First-principles data

FePt (Pm-3m); AM05 (remark: not the ground state); density of states within about 0.2 eV of the Fermi level 1.493 states/eV per atom; mean Fermi velocity 3.010 10⁵ m/s; spin polarisation near the Fermi level -82.13 %; largest spin moment on one atom 2.987 μB [experiment: FePt (chemically ordered): ordered moment = 2.8 μB (for Fe, neutron diffraction)]